Task: estimate the HSE result for N_Si–H complex near the SiO2/Si(001) interface (model 3) (in the amorphous SiO2, 0.8 Å away from interface 1) (remark: one site in one model; a metastable level; the passivant doesn't stay bonded at the defect; its depth differs with its charge; this method missed its lab check).
Answer: (+2/+1) charge transition level above the Si VBM 0.08 eV

Q: What does HISS give for an O vacancy near the interface of HfO2/SiO2 on Si(001) (d = 1.8 Å on the amorphous HfO2 side of interface 3 (second SiO2/HfO2 interface), coordinated by 3 Hf) (remark: one site in one model; the same calculation in HSE06 missed its lab check)?
A: The (+1/0) charge transition level above the Si VBM is 1.38 eV.

Task: estimate the HISS result for Ti on Si's site near the interface of Si4O5N2 on Si(001) (1.5 Å into the amorphous Si4O5N2 from interface 2, at a site bonded to 1 N + 3 O) (remark: one site in one model; one charge is only metastable; the same calculation in HSE06 missed its lab check).
Answer: (0/-1) charge transition level above the Si VBM 1.85 eV